With r2SCAN, we obtain for ZrAu$_2$PtO$_5$ in Pm a magnetization M of 0.01 μB/atom.